DFT results

BLYP run on potassium copper antimonide (K5CuSb2) in R-3m, #166, (10-10) surface plane, 5.1 Å slab finished: conduction band minimum below the vacuum level = 0.55 eV
DFT-LDA run on germanium monoxide, sheet finished: conduction band minimum below the vacuum level = 3.22 eV
HSE run on In2Ga3As2Sb3 in Imm2, #44, (100) surface plane, 6.5 Å slab finished: conduction band minimum below the vacuum level = 4.46 eV
r²SCAN+SOC run on Rb2LiAlF6 in P-3m1, (11-20) surface, 8.8 Å film finished: conduction band minimum below the vacuum level = 1.18 eV